[r²SCAN+rVV10 on rescaled PBEsol geometries] cobalt in Fm-3m, H adatom on the (111) surface, unreconstructed vicinal (332), close-packed B-type steps (triangular microfacet), terrace width 11.3 Å, one H per 7.3 Å of step length, H in an fcc site at the step, bound to 2 step-edge and 1 terrace Co (remark: not checked against measurements): E − E(most stable terrace site) = -0.02 eV
[RPBE on rescaled PBEsol geometries] ruthenium aluminide in Pm-3m, H adatom on the (110) surface, unreconstructed vicinal (5 4 -1), [1-11] step edges, 10.9 Å wide terraces, linear coverage of one H per 10.3 Å of step, step site with 1 foot Ru and 1 edge Ru neighbours (remark: not checked against measurements): E − E(most stable terrace site) = 0.13 eV
[r²SCAN+rVV10 on rescaled PBEsol geometries] Cu in Fm-3m, adsorbed atomic B on the (111) surface, unreconstructed, with the B step (close-packed, with a triangular microfacet), on the vicinal (332) surface with terraces 11.7 Å wide, one B per 7.6 Å of step, with B in the terrace's middle, in an hcp hollow, bonded to 3 Cu of the terrace (remark: not checked against measurements): E − E(most stable terrace site) = 0.02 eV